First-principles data

With HSE06, we obtain for B11 TiAg(101) surface (13.5 Å thick film) a calculated band gap of 0.00 eV.
Calculations on CsK4H5 (space group C2/m) with HSE06 yield a volume of 24.9 Å³ per atom.
With LDA, we obtain for CaNi2Ga2 (space group I4/mmm) a density of states within about 0.2 eV of the Fermi level of 0.615 states/eV per atom.
With MACE-MPA-0+D3(BJ) (machine-learned potential), we obtain for a sulfur atom occupying a selenium lattice site (site 1 of 2) in YCu$_{2}$BiO$_{2}$Se$_{2}$ (space group P4mm, #99) (1 out of 8) a substitution energy of -0.23 eV.
Calculations on CsAcSSe(11$\bar{2}$0) surface (space group R3m, #160) (6.7 Å thick film) with r2SCAN yield a surface energy of 0.61 J/m².
Calculations on neutral antisite arsenic on the aluminum sublattice (site 2 of 5) in Al$_{5}$NAs$_{4}$ (space group Cm, #8) (50-atom supercell, referenced to the pure elements) with r2SCAN yield a formation energy of 2.77 eV.
Calculations on a bismuth atom occupying a tungsten lattice site (site 1 of 3) in tungsten(IV) selenide (space group P$\bar{6}$m2, #187) (1 out of 12) with r²SCAN+rVV10 yield a lattice constant a of 3.368 Å, a lattice constant c of 26.29 Å, a mean distance from the doped site to its 6 nearest neighbours of 2.798 Å and a change in volume per atom of 3.151 %.
With r2SCAN, we obtain for a gallium atom occupying a mercury lattice site in ordered Cd$_{0.5}$Hg$_{0.25}$Zn$_{0.25}$Te (space group R3m, #160) (1 out of 4) a substitution energy of 0.34 eV.
Calculations on C substituting for Si in thortveitite (Sc2Si2O7) (space group C2/m) (1 in 6) with HSE06 yield a calculated widest gap near the Fermi level of 5.996 eV and a calculated gap between filled and empty levels of 5.996 eV.
With HSE06, we obtain for CaCu$_{2}$SiS$_{4}$ (space group I$\bar{4}$2m, #121) a calculated widest gap near the Fermi level of 3.051 eV and a calculated gap between filled and empty levels of 3.051 eV.
Calculations on a lutetium atom occupying a tantalum lattice site in ditantalum silicide (space group I4/mcm, #140) (1 out of 16) with AM05 yield a density of states within about 0.4 eV of the Fermi level of 0.587 states/eV per atom.
With HSE06, we obtain for Hf$_{5}$CN$_{4}$(100) surface (space group C2/m, #12) (9.2 Å thick film) (remark: doubtful: it includes the strain energy of another functional's geometry) a surface energy of 2.58 J/m².
With PBEsol, we obtain for an aluminum atom occupying a copper lattice site in Cu$_{6}$MnO$_{8}$ (space group I4/mmm, #139) (1 out of 12) a density of states within about 0.4 eV of the Fermi level of 0.422 states/eV per atom, a spin polarisation near the Fermi level of 10.68 % and a net spin moment of the cell of 5.785 μB.
Calculations on the (110) surface of Nb2WMo (space group F-43m) (9.0 Å film) with SevenNet-0 (machine-learned potential) yield a surface energy of 2.53 J/m².
Calculations on a magnesium atom occupying a sodium lattice site in sodium acid fluoride (space group Pnnm, #58) (1 out of 8) with r2SCAN yield a substitution energy of 1.96 eV.
Calculations on CoPd$_{2}$Ni$_{5}$(001) surface (space group Immm, #71) (15.0 Å thick film) with BEEF-vdW yield a density of states within about 0.2 eV of the Fermi level of 1.371 states/eV per atom, a spin polarisation near the Fermi level of -74.52 % and a largest spin moment on one atom of 1.729 μB.